1. monoclinic Zn2Ga2Al3 [C2/m], (100) surface plane, film thickness 22.8 Å: r2SCAN+SOC surface energy per unit area 0.78 J m⁻²
2. HgSnBi2 [R-3m], (11-20) surface, 8.8 Å film: PET-OMat-S (machine-learned potential) surface energy per unit area 0.26 J m⁻²
3. cubic Cu3Sn [Pm-3m], (111) surface plane, film thickness 11.0 Å: r2SCAN+SOC (remark: doubtful: it includes the strain energy of another functional's geometry) surface energy per unit area 0.80 J m⁻²
4. low cristobalite (SiO2), (001) surface plane, film thickness 8.8 Å: r2SCAN+rVV10 (remark: doubtful: it includes the strain energy of another functional's geometry) surface energy per unit area 2.23 J m⁻² [experimental value: SiO2 (amorphous): mean surface energy = 0.259 J/m² (296 K, heat of solution)]
5. CuAuO2 [P63/mmc], (10-10) surface, 12.9 Å film: r2SCAN+D4 (remark: doubtful: it includes the strain energy of another functional's geometry) surface energy per unit area 0.93 J m⁻²
6. monoclinic Ga6P2As3Sb [Cm], (010) surface plane, film thickness 12.0 Å: MACE-MPA-0 (machine-learned potential) surface energy per unit area 0.53 J m⁻²
7. Sr2OTe [Cmcm], (110) surface, 12.2 Å film: MS-B86bl (remark: doubtful: it includes the strain energy of another functional's geometry) surface energy per unit area 0.57 J m⁻²
8. hexagonal Nb4SnC2P [P-6m2], (11-20) surface plane, film thickness 8.1 Å: r2SCAN meta-GGA surface energy per unit area 2.33 J m⁻²
9. rhombohedral Cu6Zn [R-3], (11-20) surface plane, film thickness 10.1 Å: DFT-LDA (remark: doubtful: it includes the strain energy of another functional's geometry) surface energy per unit area 1.96 J m⁻²
10. LaZnAsN [P63mc], (11-20) surface, 6.0 Å film: DFT (PBEsol) surface energy per unit area 0.83 J m⁻²
11. RuSnSe [P21/c], (001) surface, 8.8 Å film: r2SCAN meta-GGA surface energy per unit area 0.79 J m⁻²
12. tetragonal SrRh2Ga2 [I4/mmm], (100) surface plane, film thickness 8.6 Å: HSE06 hybrid DFT (remark: doubtful: it includes the strain energy of another functional's geometry) surface energy per unit area 1.39 J m⁻²